DD-RSH-CAM predicts that vanadium replacing silicon in β-silicon carbide has a distance from the V atom to its nearest neighbour, C (charge +1) of 1.90 Å, a displacement of the V atom from the lattice site (charge +1) of 0.00 Å, a distance from the V atom to its nearest neighbour, C (charge 0) of 1.96 Å, a displacement of the V atom from the lattice site (charge 0) of 0.00 Å, a distance from the V atom to its nearest neighbour, C (charge -1) of 2.02 Å and a displacement of the V atom from the lattice site (charge -1) of 0.00 Å.